{"formula": "orthorhombic Ba2Cd3Bi4", "sg": "Cmce", "case": "r2SCAN structure, axes a < c < b", "xc": "hybrid DFT (HSE06)", "remark": "without dispersion, so weakly bound layers or chains may lie too far apart", "average Fermi velocity [×10⁵ m/s]": 7.05}
{"formula": "tetragonal sodium zinc antimonide", "sg": "P4/nmm", "case": "r2SCAN structure", "xc": "LAK", "remark": "its Fermi surface is small, so slight doping could change this greatly; it has a gap, or nearly one, in some functional, so may be no metal", "average Fermi velocity [×10⁵ m/s]": 4.36}
{"formula": "LaPd2Ga2", "sg": "P4/nmm", "case": "r2SCAN structure", "xc": "LAK", "remark": "a lower, magnetic state may exist", "average Fermi velocity [×10⁵ m/s]": 5.24}
{"formula": "Pd3Bi2Se2", "sg": "C2/m", "case": "r2SCAN structure, axes c < b < a", "xc": "r2SCAN+SOC", "average Fermi velocity [×10⁵ m/s]": 4.93}
{"formula": "LiAg", "sg": "I41/amd", "case": "r2SCAN structure", "xc": "DFT (r2SCAN)", "remark": "the lattice has imaginary phonons at 295 K in one or more functionals", "average Fermi velocity [×10⁵ m/s]": 10.2}
{"formula": "NiSi", "sg": "Pmmn", "case": "r2SCAN structure, axes a < b < c", "xc": "DFT (r2SCAN)", "average Fermi velocity [×10⁵ m/s]": 7.14}
{"formula": "rhombohedral Pd3Tl2Se2", "sg": "R-3m", "case": "r2SCAN structure", "xc": "LAK", "average Fermi velocity [×10⁵ m/s]": 4.08}
{"formula": "tetragonal Hf3Ir5B2", "sg": "P4/mbm", "case": "r2SCAN structure", "xc": "r2SCAN+SOC", "average Fermi velocity [×10⁵ m/s]": 7.62}